Calculated properties

When Ge2InTaO6 in P4/mmm is calculated with r²SCAN+rVV10 (remark: doubtful), the hole mass (harmonic mean over directions) is 0.746 m_e.
When SrC2N2Te2 in C2/c is calculated with DFT (PBE) (remark: doubtful), the hole mass (harmonic mean over directions) is 1.240 m_e.
When hafnium titanate (HfTiO4) in Pmc21 (+1.5% biaxial strain in the (100) plane) is calculated with r²SCAN+D3(BJ)-ATM, the hole mass (harmonic mean over directions) is 3.411 m_e.
We ran rSCAN on GaCuSiO4 in I212121 (at 3 GPa) (remark: doubtful) and found that its hole mass (harmonic mean over directions) is 7.864 m_e.
When Cd2MgS3 in P63mc is calculated with DFT (PBE), the hole mass (harmonic mean over directions) is 0.468 m_e.
We ran DFT (PBE) on WMo3S8 in P-6m2 and found that its hole mass (harmonic mean over directions) is 0.692 m_e.
When germanium carbide (GeC) in R-3m is calculated with GLLB-SC, the hole mass (harmonic mean over directions) is 0.848 m_e.
We ran r2SCAN meta-GGA on C5Si in P3m1 (-1.5% biaxial strain in the (0001) plane) and found that its hole mass (harmonic mean over directions) is 0.508 m_e, its energy relative to the unstrained cell is 8.762 meV/atom and its mean in-plane stress, positive in tension is -12.96 GPa.
We ran DFT (PBEsol) on SnHfSrBaO6 in P42/mmc (-4.5% biaxial strain in the (001) plane, other dimensions held) (remark: doubtful) and found that its hole mass (harmonic mean over directions) is 1.095 m_e.
When titanium orthosilicate (TiSiO4) in C2 is calculated with DFT (PBEsol) (remark: doubtful), the hole mass (harmonic mean over directions) is 2.067 m_e.
We ran r2SCAN meta-GGA on TiZrSrBaO6 in Pmm2 (+1.5% biaxial strain in the (001) plane) (remark: doubtful) and found that its hole mass (harmonic mean over directions) is 1.425 m_e.
When AgAuO in Cmme is calculated with DFT (PBEsol), the hole mass (harmonic mean over directions) is 0.266 m_e.
We ran DFT (PBEsol) on PbSi5N8 in Pm (remark: doubtful) and found that its hole mass (harmonic mean over directions) is 2.055 m_e.
When AlInO3 in R3c (+1.6% biaxial strain in the (0001) plane, other dimensions held) is calculated with AM05 (remark: doubtful), the hole mass (harmonic mean over directions) is 3.522 m_e.
We ran r2SCAN meta-GGA on NbTi2YO8 in I-4 and found that its hole mass (harmonic mean over directions) is 1.919 m_e.
When hafnium tetrachloride (HfCl4) in P2/c is calculated with PBE+D3(BJ) (remark: doubtful), the hole mass (harmonic mean over directions) is 1.782 m_e.
We ran PW91 on CdSiCS in P3m1 (-1.5% uniaxial strain along [0001], other dimensions held) and found that its hole mass (harmonic mean over directions) is 0.510 m_e.
When SnSiO4 in C2/m is calculated with mBJ, the hole mass (harmonic mean over directions) is 1.855 m_e.
We ran DFT (PBEsol) on BAlN2 in P-4m2 (-1% biaxial strain in the (001) plane) (remark: doubtful) and found that its hole mass (harmonic mean over directions) is 0.715 m_e.
When Ga2Mg4O7 in P63/mmc is calculated with r²SCAN+rVV10, the hole mass (harmonic mean over directions) is 2.654 m_e.
We ran rVV10 on Pb3TeO6 in Cmcm (remark: doubtful) and found that its hole mass (harmonic mean over directions) is 1.352 m_e.
When WHfO5 in Pmc21 is calculated with DFT (PBEsol) (remark: doubtful), the hole mass (harmonic mean over directions) is 4.553 m_e.
We ran DFT (PBEsol) on α-quartz silica (remark: doubtful) and found that its hole mass (harmonic mean over directions) is 3.294 m_e.
When Si2C3 in I-4m2 (+2.4% uniaxial strain along [001], other dimensions held) is calculated with r2SCAN meta-GGA, the hole mass (harmonic mean over directions) is 0.520 m_e, the energy relative to the unstrained cell is 8.439 meV/atom and the uniaxial stress, positive in tension is 12.02 GPa.